DFT results

Crystal	Case	Theory	Remark	Lower limit of log10 of the uptake-rate ratio Ru(0001)/SiO₂ at 250 °C	Lower limit of log10 of the uptake-rate ratio Ru(0001)/SiO₂ at 350 °C	Upper estimate of log10 of the uptake rate on Ru(0001) relative to SiO₂ at 250 °C	Upper estimate of log10 of the uptake rate on Ru(0001) relative to SiO₂ at 350 °C
pristine Ru(0001) compared to a-SiO₂ with a surface OH density of 4.1 per nm²	initial uptake of tricarbonyl(trimethylenemethane)ruthenium after the inhibitor benzenethiol (100 Pa; a layer with a one-molecule gap in each cell wherever it stays), P_prec = 10 Pa	transition-state theory on optB88-vdW//r2SCAN+rVV10 (no better than guessing on published processes)	r2SCAN+rVV10 missed its lab check on sticking probabilities; first steps on ideal surfaces, not a film's selectivity; one patch of a glass that a learned potential made; the limits are for a further step that takes 1 s or no time; the reference surface relaxed to a lower form; the slab has a lower form; this approach missed its lab check on selectivity; uptake on Ru(0001) may be too high	4.7	4.8	6.9	8.7